Computed values

Crystal	Space group	System	Theory	Volume [Å^3/atom]
Hg$_{2}$Cd$_{3}$SSe$_{4}$	R3m	uniaxial strain ε = -1% along [0001]	Stillinger-Weber (force field)	27.1
Ta4V2Ge5	Ibam	-	PET-OMat-S (machine-learned potential)	15.7
InAl6P2As5	Imm2	-	DFT-PBEsol	22.9
Ga$_{2}$CuZnSc$_{4}$	P4/mmm	-	DFT (r2SCAN)	18.3
Al$_{8}$PAs$_{5}$Sb$_{2}$	R3m	-0.5% (11$\bar{2}$0) biaxial strain	hybrid DFT (HSE06)	23.9
GaAl$_{2}$P$_{2}$As	I4mm	-	PET-OMAD-S (machine-learned potential)	16.8
CsNa2Bi	R-3m	-	hybrid DFT (HSE06)	40.8
Zn$_{4}$Lu$_{3}$Si$_{2}$	P$\bar{6}$2m	-	HSEsol+SOC	17.5
AlZn$_{3}$La	I4mm	-	DFT (LDA)	18.6
SnSb$_{2}$O$_{6}$	C2/c	-0.8% (001) biaxial strain	DFT-PBEsol	12.7
Ba2Pt3CuSn4	P-4m2	-	DFT (LDA)	23.0
IrBa$_{2}$O$_{6}$	Fm$\bar{3}$m	-	MACE-MPA-0 (machine-learned potential)	16.2